Calculated properties

| compound | space group | method | volume [Å³/atom] |
|---|---|---|---|
| Ir₄La₂LiGe₃ | P4̄m2 | r²SCAN | 18.4 |
| AlCr₅V₆ | Immm | r²SCAN | 12.9 |